First-principles data

formula & space group & system & theory & remark & result \\
\hline
Sc$_3$Mo$_4$ & I4/mmm & - & r2SCAN & - & volume 18.7 Å³/atom \\
LaSn & Cmcm & (001) surface, 11.0 Å thin film & r2SCAN+SOC & doubtful: it includes the strain energy of another functional's geometry & surface energy 0.81 J/m2 \\
ScPt2Si & Cmcm & (110) surface, 10.3 Å film & LDA & - & work function 5.23 eV \\
BaVAsO6 & P312 & (11-20) surface, 7.5 Å film & PBEsol & - & surface energy 0.55 J/m2 \\